PET-OMAD-S (machine-learned potential) run on tetragonal Mg2Na2PAs (space group P4mm, No. 99) finished: incompressibility = 35 GPa
optB88-vdW run on orthorhombic Pb3Si3Ge2 (space group Pmm2, No. 25) finished: incompressibility = 42 GPa
PBEsol run on monoclinic Ge3C (space group C2/m, No. 12) finished: incompressibility = 101 GPa
PET-MAD-S 1.6 (machine-learned potential) run on tetragonal Ag2AuMg3 (space group P4/mmm, No. 123) finished: incompressibility = 71 GPa
PBEsol run on cubic EuAgMgCa (space group F-43m, No. 216) (remark: not the ground state) finished: incompressibility = 32 GPa
MACE-MPA-0 (machine-learned potential) run on tetragonal CuPdHfSi2 (space group I-4m2, No. 119) finished: incompressibility = 165 GPa
PBEsol run on Ba4N2HI (space group R-3m) finished: incompressibility = 38 GPa
SevenNet-l3i5+D3(BJ) (machine-learned potential) run on monoclinic In2K2As2O (space group C2/m, No. 12) finished: incompressibility = 24 GPa
PBEsol run on BaSrMg4In2Ga2 (space group Amm2) finished: incompressibility = 40 GPa
PBEsol run on orthorhombic YIn2Sc3N6 (space group Amm2, No. 38) finished: incompressibility = 188 GPa
HSE06 run on Mn5Al3 (space group Im-3m) finished: incompressibility = 78 GPa
EAM (force field) run on Zr3Pt (space group Pm-3n) finished: incompressibility = 113 GPa